compound  space group  case  method  result
K₂SrIn₇  Cmcm, No. 63  -  DFT-r2SCAN  mean formation energy of a set of vacancies 0.89 eV
2H-BaCoO3  P63/mmc  neutral O vacancy  DFT-r2SCAN  ΔM_tot per vacancy 0.00 μ_B
Magnéli phase V₆O₁₁  -  -  r²SCAN+U+rVV10  bulk modulus K 205 GPa
(010) DyMgCo surface  Cmcm, No. 63  -  DFT-r2SCAN  E_surf 0.89 J/m^2
CaZnGa₃  I4̄m2, No. 119  -  r²SCAN+rVV10  crystal elongation from the Wulff construction 1.07; equilibrium morphology flatness 1; Wulff area ratio A_{hkl}/A_total for the dominant form 45 %; weighted surface energy of the Wulff shape 1.096 J/m^2; formation energy of a 5-nanometer particle -0.282 eV/atom; sphericity of the Wulff shape 0.95
Zr₅CdBi₃  P6₃/mcm, No. 193  -  DFT-r2SCAN  formation energy from the elements -0.44 eV/atom
Y2AgGa3  P3m1  -  DFT-r2SCAN  shear modulus 51 GPa; elastic modulus 127 GPa
Ca₂MgSi₂O₇  P4̄2₁m, No. 113  -  G0W0@r²SCAN  calculated direct QP gap (G₀W₀+SOC) 8.28 eV; calculated offset of the smallest direct gap above the band gap in G0W0 with SOC 0.52 eV
Mg3V2O8  Cmce  -  a search for hops corrected in HSE06 (with a learned potential, which alone relaxed some or all structures)  HSE06 hydrogen interstitial migration energy for three-dimensional diffusion 1.051 eV
RhSe2Cl7  P21/c  (001) surface  r²SCAN+rVV10  E_surf 0.16 J/m^2
InCrO₃  Pnma, No. 62  -  DFT-r2SCAN  mass density 6.81 g/cc; formation energy ΔEcp relative to the most competing phases 44 meV per atom; energy of cohesion 4.98 eV/atom
Rb₂CdSiSe₄  I4̄2m, No. 121  -  DFT-HSE06  calculated smallest valence-to-conduction band separation at the same k-point 3.37 eV; calculated SOC-corrected band gap 3.24 eV
(101̄1) C14 Ti₂Ni₃Si surface  -  -  DFT-r2SCAN  work function Φ 3.79 eV
Nd4Au5Zn3  Pm  -  DFT-r2SCAN  mass density 11.05 g/cc; formation energy ΔEcp relative to the most competing phases 6 meV per atom; N(EF) 0.56 per eV per atom
AcGaO3  Pm-3m  -  DFT-r2SCAN  bulk modulus K 191 GPa
Rb₂SnAs₂  Ibam, No. 72  start: r²SCAN  G0W0@r²SCAN  lowest direct r2SCAN+G0W0 bandgap 2.20 eV; lowest direct bandgap relative to the fundamental bandgap (one-shot GW from r2SCAN) 0.26 eV